Computed values

formula, symmetry, case, functional, remark, result
L12 InPt₃, "Pm3̄m, cubic", "indium-site rhodium, sublattice concentration 1/8", optB88-vdW, -, density of states within about 0.4 eV of the Fermi energy 0.873 states/eV per atom
Ca₈As₅S, "I4̄, tetragonal", "arsenic-site aluminum (site 2 of 2), sublattice concentration 1/10", r2SCAN+SOC, -, density of states within about 0.4 eV of the Fermi energy 0.049 states/eV per atom
W₆TaNb₂, "C2/m, monoclinic", -, r2SCAN+D3(BJ), -, density of states within about 0.4 eV of the Fermi energy 0.447 states/eV per atom
Zr6FeSi2, P31m, "In substituting for Si, 1 in 6", r2SCAN, -, density of states within about 0.4 eV of the Fermi energy 1.008 states/eV per atom
InAgZr₂, "I4/mmm, tetragonal", "indium-site lead, sublattice concentration 1/8", PBEsol, -, density of states within about 0.4 eV of the Fermi energy 0.920 states/eV per atom
Nb₅B₂P, "Fmmm, orthorhombic", "phosphorus-site bismuth, sublattice concentration 1/4", r2SCAN+D3(BJ)-ATM+SOC, -, density of states within about 0.4 eV of the Fermi energy 0.281 states/eV per atom
VRh2Ga, I4/mmm, -, r2SCAN, -, density of states within about 0.4 eV of the Fermi energy 0.617 states/eV per atom; spin polarisation near the Fermi level 46.47 %; maximum local spin moment 0.860 μB
CoTi₂, "Fd3̄m, cubic", "titanium-site scandium (6-fold site), sublattice concentration 1/16", r2SCAN+SOC, "doubtful: the average over energy may be far from the value at the Fermi level itself, and can even change the other way", density of states within about 0.4 eV of the Fermi energy 1.032 states/eV per atom
Nb₆Ta₂Ti, "C2/m, monoclinic", "neutral tantalum monovacancy, simulation box of 36 atoms", HSE06, -, density of states within about 0.4 eV of the Fermi energy 1.102 states/eV per atom
BiIn₂Ni₃, "P6̄m2, hexagonal", -, HSE06, -, density of states within about 0.4 eV of the Fermi energy 0.323 states/eV per atom
Rh₄ScLa₂Ge₃, "C222, orthorhombic", "germanium-site zinc (5-fold site), sublattice concentration 1/9", r2SCAN, -, density of states within about 0.4 eV of the Fermi energy 0.580 states/eV per atom
Pt2Pd9Cu, P4/mmm, "neutral N interstitial, 48-atom cell", r2SCAN+SOC, -, density of states within about 0.4 eV of the Fermi energy 1.286 states/eV per atom
ordered Mg₃In₀.₇₅Ga₀.₂₅, "P4/mmm, tetragonal", "neutral indium-on-magnesium antisite defect (site 3 of 5), simulation box of 32 atoms", HISS, -, density of states within about 0.4 eV of the Fermi energy 0.325 states/eV per atom
tetragonal spinel V₂ZnO₄, -, "vanadium-site gold, sublattice concentration 1/8", PBEsol, not the ground state, density of states within about 0.4 eV of the Fermi energy 0.538 states/eV per atom; spin polarisation near the Fermi level 77.99 %; cell spin magnetic moment 11.96 μB; maximum local spin moment 1.519 μB
Zn₂La₅Te, "I4/mcm, tetragonal", -, r2SCAN+D4, -, density of states within about 0.4 eV of the Fermi energy 1.068 states/eV per atom
ZnAg₃Y₄, "P4/mmm, tetragonal", "zinc-site gallium, sublattice concentration 1/4", PBEsol, -, density of states within about 0.4 eV of the Fermi energy 0.843 states/eV per atom
Nb₂Ta₄HfC₇, "C2/m, monoclinic", "neutral tantalum-on-niobium antisite defect, simulation box of 28 atoms", r2SCAN, -, density of states within about 0.4 eV of the Fermi energy 0.292 states/eV per atom
MoNbSe₂Te₂, "P6̄m2, hexagonal", "neutral molybdenum-on-tellurium antisite defect, simulation box of 24 atoms", rev-vdW-DF2, -, density of states within about 0.4 eV of the Fermi energy 0.569 states/eV per atom
Al₄TaTi, "I4̄m2, tetragonal", "neutral aluminum monovacancy (next to 8 Al and 4 Ta), simulation box of 24 atoms", r2SCAN+D3(BJ), -, density of states within about 0.4 eV of the Fermi energy 0.437 states/eV per atom
HgIr₂O₆, "P3̄1m, trigonal", -, LDA, -, density of states within about 0.4 eV of the Fermi energy 0.745 states/eV per atom; maximum local spin moment 0.000 μB
In₃Ir, "Cmcm, orthorhombic", "neutral indium monovacancy (12-fold site), simulation box of 24 atoms", r2SCAN, -, density of states within about 0.4 eV of the Fermi energy 0.402 states/eV per atom
Ti₅Te₄, "I4/m, tetragonal", "titanium-site tantalum (12-fold site), sublattice concentration 1/15", LDA, -, density of states within about 0.4 eV of the Fermi energy 0.843 states/eV per atom
luzonite Cu₃AsS₄, -, "arsenic-site rhodium, sublattice concentration 1/4", SCAN+rVV10, -, density of states within about 0.4 eV of the Fermi energy 0.248 states/eV per atom
NiB₄, "R3̄m, rhombohedral", "boron-site phosphorus (7-fold site), sublattice concentration 1/52", r2SCAN+SOC, -, density of states within about 0.4 eV of the Fermi energy 0.165 states/eV per atom
Al₃AgNi, "R3m, rhombohedral", "neutral nickel-on-aluminum antisite defect (next to 3 Ni), simulation box of 35 atoms", HISS, -, density of states within about 0.4 eV of the Fermi energy 0.334 states/eV per atom
L12 Cu₃Au, -, "gold-site bismuth, sublattice concentration 1/8", HSE06, -, density of states within about 0.4 eV of the Fermi energy 0.224 states/eV per atom
Ti3IrPdIn3, P-6, "Mo substituting for Ti, 1 in 9", HSE06, -, density of states within about 0.4 eV of the Fermi energy 0.467 states/eV per atom
ZrWSe₃Te, "P3̄m1, trigonal", -, r2SCAN+rVV10, -, density of states within about 0.4 eV of the Fermi energy 0.235 states/eV per atom
Ge5Se6, C2/m, "S substituting for Se (site 1 of 2), 5.56% S", rVV10, -, density of states within about 0.4 eV of the Fermi energy 0.418 states/eV per atom
shandite-type Tl₂Pd₃S₂, -, "thallium-site germanium (8-fold site), sublattice concentration 1/8", optB88-vdW, -, density of states within about 0.4 eV of the Fermi energy 0.531 states/eV per atom
Al₃CuY₃Ge₂, "P31m, trigonal", "neutral aluminum-on-germanium antisite defect, simulation box of 27 atoms", HISS, -, density of states within about 0.4 eV of the Fermi energy 0.319 states/eV per atom
ordered MnCl₀.₅I₂.₅, "Amm2, orthorhombic", -, r2SCAN+rVV10, -, density of states within about 0.4 eV of the Fermi energy 0.648 states/eV per atom; spin polarisation near the Fermi level 80.35 %; maximum local spin moment 4.051 μB